{"formula": "ZrPbO3", "sg": "P21/c", "case": "N_O defect (next to 3 Zr), sublattice concentration 1/24", "xc": "PBEsol", "M_tot per cell [μB]": 1, "maximum atom-resolved spin moment [μB]": 0.470}
{"formula": "V2BiYO8", "sg": "I-4m2", "case": "H_O defect (site 2 of 2), 4.17% H doping", "xc": "r2SCAN", "M_tot per cell [μB]": 1}
{"formula": "CsCO3", "sg": "R-3c", "case": "neutral Va_C defect, 40 atoms/cell", "xc": "r2SCAN", "remark": "doubtful", "M_tot per cell [μB]": 6}
{"formula": "HfAuAl", "sg": "F-43m", "case": "neutral Hf interstitial, 48-atom cell", "xc": "LC-ωPBE", "remark": "doubtful: the run may have ended in a false, metastable or unconverged electronic or spin state", "M_tot per cell [μB]": 2, "maximum atom-resolved spin moment [μB]": 0.056}
{"formula": "BeLi2SiTe4", "sg": "I-4", "case": "Co_Li defect (site 1 of 2), sublattice concentration 1/8", "xc": "PBEsol+SOC", "M_tot per cell [μB]": 1.997, "maximum atom-resolved spin moment [μB]": 1.707, "maximum absolute site-resolved orbital moment m_orb [μB]": 0.370}
{"formula": "LiCa2AgCl6", "sg": "R3", "case": "neutral Ca vacancy (site 2 of 2), 30-atom cell", "xc": "PBEsol", "remark": "doubtful", "M_tot per cell [μB]": 1.912}
{"formula": "NiCs2P2S6", "sg": "P21/c", "case": "Rb_Cs defect, sublattice concentration 1/8", "xc": "r²SCAN+rVV10", "M_tot per cell [μB]": 8, "maximum atom-resolved spin moment [μB]": 1.454}
{"formula": "L12 MnNi3", "sg": "Pm-3m", "case": "Mo substituting for Ni, 16.7% Mo", "xc": "PBEsol", "remark": "doubtful", "M_tot per cell [μB]": 6.416, "maximum atom-resolved spin moment [μB]": 2.586}
{"formula": "ferroelectric TaLiO3", "case": "Ca_Li defect, sublattice concentration 1/8", "xc": "AM05", "remark": "doubtful", "M_tot per cell [μB]": 0.010, "maximum atom-resolved spin moment [μB]": 0.002}
{"formula": "Cs4RbCuSb2", "sg": "R-3m", "case": "neutral Cu-on-Sb antisite, 32-atom cell", "xc": "mTASK", "M_tot per cell [μB]": 0.000, "maximum atom-resolved spin moment [μB]": 0.000}
{"formula": "3R delafossite CuYO2", "case": "Cd_Cu defect, sublattice concentration 1/7", "xc": "HLE17", "M_tot per cell [μB]": 1.003, "maximum atom-resolved spin moment [μB]": 0.234}
{"formula": "KFeO2", "sg": "I-42d", "case": "Rb substituting for K, 1 in 8", "xc": "vdW-DF-cx", "M_tot per cell [μB]": 0.000, "maximum atom-resolved spin moment [μB]": 3.535}
{"formula": "ordered In0.375Al0.625N", "sg": "Cm", "case": "Pb_Al defect (site 4 of 5), sublattice concentration 1/10", "xc": "r2SCAN", "remark": "doubtful: the moment doesn't fit the electron count, so bands are partly filled on this k-mesh", "M_tot per cell [μB]": 0.889, "maximum atom-resolved spin moment [μB]": 0.214}
{"formula": "HfBaN2", "sg": "P4/nmm", "case": "Ge_N defect (6-fold site), sublattice concentration 1/16", "xc": "r2SCAN", "M_tot per cell [μB]": 1, "maximum atom-resolved spin moment [μB]": 0.318}
{"formula": "YbCs2Cl4", "sg": "I4/mmm", "case": "neutral Va_Cs defect, 35 atoms/cell", "xc": "r2SCAN", "remark": "4f levels left out; 4f moments left out", "M_tot per cell [μB]": 0.999, "maximum atom-resolved spin moment [μB]": 0.075}
{"formula": "Al2YInN4", "sg": "P3m1", "case": "neutral In_i defect, biaxially strained by +3% in the (0001) plane (ordered-cell indices), supercell of 32 atoms", "xc": "r2SCAN", "remark": "doubtful: the moment doesn't fit the electron count, so bands are partly filled on this k-mesh", "M_tot per cell [μB]": 0.778, "maximum atom-resolved spin moment [μB]": 0.084}